Computed values

formula; space group; method; result; experiment
Al₂GeSe; I-42d; PBEsol, with HSE06's band energies; "acoustic phonons' share of the electrons' resistance, to the nearest 5% 10 %; momentum relaxation time of electrons 65 fs; electron mobility from full matrix elements, along the best axis 290 cm²/(V s); size of the Seebeck coefficient with 10¹⁸ electrons per cm³, by that model 380 μV/K; electrons' density-of-states mass on HSE06's bands 0.59 mₑ; acoustic phonons' share of the holes' resistance, to the nearest 5% 15 %"; -
SnSe2; P21/c; HSE; theoretical least direct gap 2.32 eV; SnSe2 (CdI2 type (C6), P-3m1): smallest direct gap 1.62 eV (direct transition, optical absorption)
vacancy-ordered double perovskite rubidium hafnium chloride; -; HSE; theoretical band gap 5.42 eV; -
Zr₂Te₃; R-3; r²SCAN; "width of the hyperbolic range of photon energy 0.06 eV; chroma C* 4; lightness L* 65; redness a* 3; yellowness b* 2; least plasma energy over polarisations 0.78 eV"; -